| Formula | Symmetry | Functional | Bulk modulus K [GPa] |
|---|---|---|---|
| Sr14Sn3As12 | R3, no. 146 | r2SCAN+rVV10 | 43 |